Simulation summary

## reduced-density amorphous InGaZnO4 (ρ = 4.75 g cm⁻³), Zn atom (bonded to 3 O and 1 H; to 4 O without the defect; 1.88 Å from the defect) at an O vacancy holding one H (charge +1; as H on metal; the missing O was bonded to 1 Ga and 3 Zn; nearest metals Ga at 1.7 Å, Zn at 2.0 Å, Zn at 2.3 Å, Zn at 2.6 Å and Ga at 3.8 Å)
HSE06 on r2SCAN geometries results
remark: such values missed their lab check; a learned potential made the glass
⁶⁷Zn NMR quadrupolar coupling parameter C_Q: 27.7 MHz